Simulation summary

cubic strontium fluoride by DFT (r2SCAN) => mass per unit volume 4.30 g/cm³, atomisation energy per atom 5.42 eV per atom [measured: density 4.24 g/cm³ (293 K), cohesive energy 367.1 kcal/mol]
Ba₂O₈PbSb₂ (space group R3̄m) by DFT (r2SCAN) => magnetization M 0.0 μB/atom
A15 Mo₃Os(1 0 0) (space group Pm3̄n) by RPA, on RPBE's structures => adsorption energy of CO in the random phase approximation -1.69 eV
chalcopyrite BeP₂Sn by hybrid DFT (HSE06) => calculated minimum direct band gap 1.76 eV, calculated electronic band gap Eg with SOC included 1.60 eV
BiInNb₆ (space group Pm3̄) by DFT (r2SCAN) => atomic volume 19 A^3/atom
Pb3(PO4)2 (space group C2/c) by DFT (r2SCAN) => magnetization M 0.0 μB/atom
kesterite BeCu₂S₄Sn by DFT (r2SCAN) => calculated band gap Eg 0.9 eV
NaTl (space group Fd-3m) by DFT (r2SCAN) => rigidity modulus 9 GPa, Young's modulus E 25 GPa